DFT results

Compound	Space group	System	Functional	Remark	Formation energy [eV per atom]	expt.
Au$_{4}$NBr	I$\bar{4}$m2	-	r²SCAN	-	0.6	-
SnSi$_{3}$CGe$_{3}$	Amm2	-	GGA-PBEsol	-	0.4	-
Li$_{2}$NbPO$_{6}$	R3	-	SevenNet-l3i5 (machine-learned potential)	-	-2.2	-
NiAs-type TiTe	P6$_{3}$/mmc	-	r²SCAN	doubtful: it includes the strain energy of another functional's geometry	-0.7	-
C15 ScAl$_{2}$	-	-	LDA	-	-0.5	formation enthalpy = -141.6 kJ/mol (reaction calorimetry)
Rh$_{3}$Ni$_{2}$B$_{4}$	P6$_{3}$/mmc	-	GGA-PBE	-	-0.3	-
Fe3TlSe3	P63/m	spins ferromagnetic	LDA	doubtful: it includes the strain energy of another functional's geometry	-0.2	-
Sc$_{2}$Co$_{7}$B$_{3}$	P6/mmm	-	GGA-PBE	-	-0.4	-
NbTa2ReSe8	P3m1	-	LDA	doubtful: it includes the strain energy of another functional's geometry	-0.7	-
Sc$_{4}$Ga$_{3}$BN$_{8}$	Pm	-	PET-OMat-S (machine-learned potential)	-	-1.0	-
CuInO$_{2}$	R3m	-	GGA-PBE	doubtful: it includes the strain energy of another functional's geometry	-0.9	-
ordered ZnS$_{0.5}$Se$_{0.5}$	Cm	-	r2SCAN+D4	doubtful: it includes the strain energy of another functional's geometry	-0.9	-
HfZrVGeO$_{8}$	I$\bar{4}$	-	GGA-PBEsol	-	-2.8	-
In$_{3}$SbBi$_{2}$	Pmm2	-	LAK	doubtful: it includes the strain energy of another functional's geometry	0.1	-
stishovite (SiO$_{2}$)	-	-	GGA-PBE	-	-2.6	formation enthalpy = -874.4 kJ/mol (stishovite, 298 K)
TiSiO$_{4}$	F$\bar{4}$3m	-	GGA-PBE	doubtful	-2.8	-
Ga$_{2}$AlSbAs$_{2}$	Imm2	-	MACE-MPA-0 (machine-learned potential)	-	-0.3	-
SiPS$_{3}$	Pc	-	r²SCAN	doubtful: it includes the strain energy of another functional's geometry	-0.2	-
Au3Mg	Pm-3m	-	WC	-	-0.4	-
AgTaP$_{2}$	R$\bar{3}$m	-	PET-OMat-S (machine-learned potential)	-	-0.2	-
Al$_{3}$Ge$_{2}$	P4/mbm	-	r²SCAN	-	0.3	-
CuPt-ordered InP$_{0.5}$As$_{0.5}$	-	-	LDA	-	-0.2	-
KNbS3	R3m	-	MACE-MPA-0 (machine-learned potential)	-	-1.0	-
NiTe$_{2}$	Pa$\bar{3}$	-	revTPSS	doubtful: it includes the strain energy of another functional's geometry	-0.2	NiTe2 (P-3m1): formation enthalpy = -0.304 eV/atom (298 K)